α-cristobalite SiO2(101) slab with 4.9 single Si–OH groups per square nanometer of surface, reaction O-InMe2* + H2O2 → O-InMe(OMe)* + H2O (oxidant's insertion; following O-H* + InMe3 → O-InMe2* + CH4; the grafted In is bonded to one O and one OH of the surface), calculated in a cell of 1.63 square nanometers | transition-state theory on HSE06-D3(BJ)//r2SCAN+rVV10 with a ωB97M-V cluster correction (remark: not checked against measurements; a higher saddle may lie on the way; other bonds change too) | common logarithm of the reaction rate in s⁻¹ per open site under 1 Torr of reactant gas at 100 °C: -8.6 | common logarithm of the reaction rate in s⁻¹ per open site under 1 Torr of reactant gas at 200 °C: -6.5 | common logarithm of the reaction rate in s⁻¹ per open site under 1 Torr of reactant gas at 300 °C: -5.1 | common logarithm of the reaction rate in s⁻¹ per open site under 1 Torr of reactant gas at 400 °C: -4.0 | log10 of the first-order rate constant in s⁻¹ for barrier crossing from the adsorbed state at 100 °C: -7.2 | log10 of the first-order rate constant in s⁻¹ for barrier crossing from the adsorbed state at 200 °C: -2.8
OH-Si(111) (every atop Si site bearing one OH), etch step (*Si)3Si(OH) + H2O(g) → (*Si)2Si(OH)2 + *SiH (H2O breaking the Si-Si back bond), computational cell spanning 1.15 nm² in the surface plane | transition-state theory on HSE06-D3(BJ)//r2SCAN+rVV10 (remark: r2SCAN+rVV10 missed its lab check on barriers) | log10 of the elementary-step rate per free surface site in s⁻¹ from the gas at p = 1 Torr and T = 250 °C: -10.1 | log10 of the elementary-step rate per free surface site in s⁻¹ from the gas at p = 1 Torr and T = 600 °C: -5.5 | base-10 logarithm of the first-order rate constant in s⁻¹ for reaction of the adsorbed reactant at 25 °C: -19.3 | base-10 logarithm of the first-order rate constant in s⁻¹ for reaction of the adsorbed reactant at 250 °C: -5.6 | base-10 logarithm of the first-order rate constant in s⁻¹ for reaction of the adsorbed reactant at 600 °C: 1.7
(2×1)-reconstructed Si0.5Ge0.5(100) surface with each dimer atom terminated by one fluorine atom, etch step (*Ge)(*Si)GeF2 + HF(g) → (*Ge)GeF3 + *SiH (HF breaking the Ge-Si back bond; once the site has reacted with 1 F2), at the Ge whose 2.40 Å bond ruptures, initially bound to F at 1.72 and 1.78 Å, Si at 2.40 Å and Ge at 2.43 Å, lateral cell area 1.22 nm² | transition-state theory on r2SCAN+rVV10 (remark: this method missed its lab check on barriers; one random arrangement of the alloy) | log10 of the elementary-step rate per free surface site in s⁻¹ from the gas at p = 1 Torr and T = 25 °C: -18.9 | log10 of the elementary-step rate per free surface site in s⁻¹ from the gas at p = 1 Torr and T = 250 °C: -9.6 | log10 of the elementary-step rate per free surface site in s⁻¹ from the gas at p = 1 Torr and T = 600 °C: -4.6 | base-10 logarithm of the first-order rate constant in s⁻¹ for reaction of the adsorbed reactant at 25 °C: -17.6 | base-10 logarithm of the first-order rate constant in s⁻¹ for reaction of the adsorbed reactant at 250 °C: -4.6 | base-10 logarithm of the first-order rate constant in s⁻¹ for reaction of the adsorbed reactant at 600 °C: 2.4
clean Ge(111)-2×2 with adatoms, reaction H2O(g) → OH* + H* (dissociative adsorption; OH goes to the Ge adatom and H to the Ge rest atom) at an adatom and the nearest rest atom (bare Ge and bare Ge), 1.66 nm² cell | transition-state theory on RPBE//r2SCAN+rVV10 (remark: r2SCAN+rVV10 missed its lab check on barriers) | common logarithm of the barrier-crossing frequency per free site, in s⁻¹, from the gas at 1 Torr and 300 °C: -4.2 | common logarithm of the barrier-crossing frequency per free site, in s⁻¹, from the gas at 1 Torr and 400 °C: -3.2 | common logarithm of the barrier-crossing frequency per free site, in s⁻¹, from the gas at 1 Torr and 500 °C: -2.5
β-Si3N4(0001) (NH2: 6.0/nm², NH: 6.0/nm²), reaction N-AlMe(OiPr)* + N2H4 → N-Al(OiPr)(NHNH2)* + CH4 (co-reactant's ligand exchange; following N-H* + AlMe2(OiPr) → N-AlMe(OiPr)* + CH4; the grafted Al is bonded to one N and two NH2 of the surface), calculated in a cell of 1.50 square nanometers | transition-state theory on HSE06-D3(BJ)//r2SCAN+rVV10 with a ωB97M-V cluster correction (remark: r2SCAN+rVV10 missed its lab check on barriers; a lower path may exist) | common logarithm of the reaction rate in s⁻¹ per open site under 1 Torr of reactant gas at 100 °C: -9.6 | common logarithm of the reaction rate in s⁻¹ per open site under 1 Torr of reactant gas at 200 °C: -6.9 | common logarithm of the reaction rate in s⁻¹ per open site under 1 Torr of reactant gas at 300 °C: -5.1 | common logarithm of the reaction rate in s⁻¹ per open site under 1 Torr of reactant gas at 400 °C: -3.8 | log10 of the first-order rate constant in s⁻¹ for barrier crossing from the adsorbed state at 100 °C: -5.3 | log10 of the first-order rate constant in s⁻¹ for barrier crossing from the adsorbed state at 200 °C: -1.3